DFT results

Formula	Symmetry	Method	Result
Rb2TcBr5F	I4mm	r²SCAN+rVV10 shifted to the HSE06 gap	index of refraction at 589 nm for light polarized perpendicular to the c-axis 2.08; refractive index n<sub>c</sub> at 589 nm 1.92
Rb3LiPu2O9	P-3m1	r²SCAN shifted to the HSE06 gap	index of refraction at 589 nm for light polarized perpendicular to the c-axis 2.40; refractive index n<sub>c</sub> at 589 nm 2.43
In2CrF5	C2/m	r²SCAN+U+rVV10 shifted to the HSE06 gap	refractive index for 589 nm light polarised parallel to the b-axis 2.00; refractive index at 589 nm at 12° to the c axis 2.15; index of refraction at 589 nm along a principal axis tilted 22° from a 2.29
Cs2TlVOF5	I4mm	r²SCAN+U shifted to the HSE06 gap	index of refraction at 589 nm for light polarized perpendicular to the c-axis 1.65; refractive index n<sub>c</sub> at 589 nm 1.79
trigonal rubidium tungsten chloride (RbW<sub>3</sub>Cl<sub>9</sub>)	P-3	r²SCAN+U shifted to the HSE06 gap	index of refraction at 589 nm for light polarized perpendicular to the c-axis 2.47; refractive index n<sub>c</sub> at 589 nm 2.45
triclinic C<sub>32</sub>H<sub>36</sub>N<sub>2</sub>O<sub>4</sub>S<sub>2</sub>	P-1	r²SCAN+rVV10 shifted to the HSE06 gap	refractive index n at 38° from [010] (λ = 589 nm) 1.61; refractive index at 589 nm at 44° to the c axis 1.87; index of refraction at 589 nm along a principal axis tilted 36° from a 2.45
triclinic C<sub>13</sub>H<sub>16</sub>N<sub>4</sub>O<sub>7</sub>	P-1	r²SCAN+rVV10 shifted to the HSE06 gap	index of refraction at 589 nm along a principal axis tilted 17° from a 1.48; RI (λ = 589 nm, close to the ac-plane normal) 1.85; refractive index at 589 nm at 13° to the c axis 1.89
triclinic C<sub>28</sub>H<sub>28</sub>Br<sub>2</sub>N<sub>2</sub>O<sub>12</sub>	P-1	r²SCAN+rVV10 shifted to the HSE06 gap	index of refraction at 589 nm along a principal axis tilted 7° from a 1.57; RI (λ = 589 nm, close to the ac-plane normal) 1.91; refractive index at 589 nm at 13° to the c axis 2.18
monoclinic CaGe<sub>2</sub>VO<sub>6</sub>	C2/c	r²SCAN+U shifted to the HSE06 gap	refractive index at 589 nm at 19° to the c axis 1.91; refractive index for 589 nm light polarised parallel to the b-axis 1.93; index of refraction at 589 nm along a principal axis tilted 33° from a 2.03
AgLaP4O12	P2_1/c	r²SCAN shifted to the HSE06 gap	refractive index for 589 nm light polarised parallel to the b-axis 1.64; real part of the refractive index for E ∥ a at 589 nm 1.65; refractive index n for 589 nm light polarised normal to (001) 1.67
triclinic C<sub>21</sub>H<sub>16</sub>O	P-1	r²SCAN+rVV10 shifted to the HSE06 gap	refractive index n at 26° from [010] (λ = 589 nm) 1.65; refractive index at 589 nm at 7° to the c axis 2.02; index of refraction at 589 nm along a principal axis tilted 32° from a 2.22
rhombohedral calcium yttrium bismuth oxide (CaY<sub>2</sub>BiO<sub>6</sub>)	R3	r²SCAN shifted to the HSE06 gap	index of refraction at 589 nm for light polarized perpendicular to the c-axis 2.35; refractive index n<sub>c</sub> at 589 nm 2.13